PBEsol run on ZrGeO4 (space group P4/nbm, tetragonal) finished: electron band mass = 1.05 m_0
GLLB-SC run on SiO2 (space group C2/c) finished: electron band mass = 0.58 m_0; vs lab value: SiO2 (amorphous): electron mass 0.5 m_e (film, tunnelling effective mass, thermally grown thin oxide, Fowler-Nordheim tunnelling)
PBE+D3(BJ) run on Na4PbO4 (space group P-1), on the lattice of Na4SnO4 finished: electron band mass = 0.38 m_0
PBEsol run on InAlO3 (space group C2/m) finished: electron band mass = 0.25 m_0
rev-vdW-DF2 run on matlockite-type SrFI finished: electron band mass = 0.30 m_0
PBE+U run on perovskite KNiF3 finished: electron band mass = 2.28 m_0
PBE run on LiAgP2S6 (space group C2), -0.5% biaxial strain in the (010) plane finished: electron band mass = 1.50 m_0
PBE+D3(BJ) run on W4S5Te3 (space group Pm) (remark: doubtful) finished: electron band mass = 0.77 m_0
revTPSS run on GeSe, sheet, +3% uniaxial strain along a shortest lattice vector, other dimensions held finished: electron band mass = 0.22 m_0
r²SCAN run on Pb4Zr2Sb2O13 (space group Imm2, orthorhombic), uniaxially strained by -1.2% along [100] finished: electron band mass = 0.36 m_0
mBJ run on InGa2AlSb4 (space group Cm) finished: electron band mass = 0.06 m_0
r²SCAN run on RbCa2AsSe (space group I-4m2, tetragonal) finished: electron band mass = 0.30 m_0
LDA run on Ge2SbGaS5 (space group P3m1, trigonal) (remark: doubtful: the gap is so narrow that the bands may be inverted) finished: electron band mass = 0.26 m_0
PBE run on CaH4ZnO4, ultrathin sheet, in-plane strain: -1%, biaxial finished: electron band mass = 0.62 m_0
PBE+D3(BJ) run on MgO finished: electron band mass = 0.35 m_0
LAK run on Pb2BiTaO6 (space group R-3, rhombohedral) finished: electron band mass = 0.62 m_0
MS2 run on SnTiI8 (space group P2, monoclinic) (remark: doubtful) finished: electron band mass = 1.24 m_0
LDA run on wurtzite CdS finished: electron band mass = 0.10 m_0; vs lab value: electron mass 0.21 m_e (hexagonal)
rev-vdW-DF2 run on 1T-HfSe2 (space group P-3m1, trigonal), +2.4% shear deformation between [11-20] and [0001] (remark: doubtful) finished: electron band mass = 0.44 m_0
LDA run on ordered WS1.25Se0.75 (space group Pm, monoclinic), biaxially strained by +3% in the (001) plane finished: electron band mass = 0.42 m_0
PBEsol run on TiSnS4 (space group P3m1, trigonal) finished: electron band mass = 0.75 m_0
PBE run on ordered Sn1.5Ge1.5N4 (space group R-3m, rhombohedral) (remark: doubtful: the gap is so narrow that the bands may be inverted) finished: electron band mass = 0.11 m_0
MS2 run on GeI2, sheet finished: electron band mass = 0.25 m_0
PBE run on Sb2AlP2As (space group P3m1, trigonal) (remark: doubtful: the gap is so narrow that the bands may be inverted) finished: electron band mass = 0.42 m_0
LDA run on 3R-WS2 finished: electron band mass = 0.51 m_0
LDA run on GeO (space group Cmc2_1, orthorhombic) finished: electron band mass = 0.38 m_0
vdW-DF-cx run on LuScSi2O7 (space group C2, monoclinic), biaxially strained by +1.5% in the (001) plane finished: electron band mass = 2.16 m_0
PBE+D3(BJ) run on ordered In0.5Ga0.5Se (space group P-6m2, hexagonal) finished: electron band mass = 0.08 m_0
PBEsol run on MgZn5Te6 (space group R3, rhombohedral) finished: electron band mass = 0.10 m_0
r²SCAN run on K3Sb (space group Fm-3m, cubic), pressurized to 2 GPa finished: electron band mass = 0.19 m_0
MS2 run on HfPtS4 (space group P2/m, monoclinic), biaxially strained by -1.5% in the (100) plane finished: electron band mass = 0.44 m_0
PBEsol run on K2NiF4-type Sr2SnO4 (space group I4/mmm, tetragonal) finished: electron band mass = 0.35 m_0